| formula | system | functional | remark | Zr 3d5/2 BE (vs. E<sub>vac</sub> of the adsorbate-free surface, one-point calibration to experiment) [eV] |
|---|---|---|---|---|
| clean monoclinic ZrO<sub>2</sub>(-111) slab | surface Zr atom (bonded to 6 O, and to Br of the adsorbate; 1.3 Å below the adsorbate-free surface's top heavy atom) beside reacted HBr (split into Br (on Zr) and H (on O)), areal coverage of 0.75 per square nanometer | r²SCAN ΔSCF on r²SCAN+rVV10 geometries | its lab check passed, but had no case like this; its calibration, in a metal, may not carry over; other products may be lower; less sure for a transition metal in a compound | 186.75 |